DFT results

Al4N3P (Cm); GGA-PBEsol (remark: doubtful: the gap is so narrow that the bands may be inverted); electron band mass: 0.26 m0